DFT results

trigonal WVN in P3m1 | MACE-MPA-0 (machine-learned potential) (remark: without LO-TO splitting) | highest optical phonon frequency at Γ: 385 cm^-1